WMoSe2S2 [P-6m2] / HSE06 / assured DOS mass m$_{d}$* for holes from HSE06: 0.67 mₑ / in-plane ⟨m$_{h}$*⟩ (HSE06): 0.46 mₑ